{"compound": "clean (111) surface of aluminum", "system": "adsorbed product of the step Me* → CH2* + H* (earlier: Me is adsorbed alone), surface coverage 0.91 nm⁻²", "method": "r2SCAN on r2SCAN+rVV10 geometries", "remark": "the product may have lower forms", "work function after adsorption [eV]": 4.02}
{"compound": "clean (0001) surface of cobalt", "system": "intact adsorbed GaMe3, surface coverage 1.19 nm⁻²", "method": "r2SCAN on r2SCAN+rVV10 geometries", "remark": "at best metastable, as a reacted form is lower", "work function after adsorption [eV]": 4.58}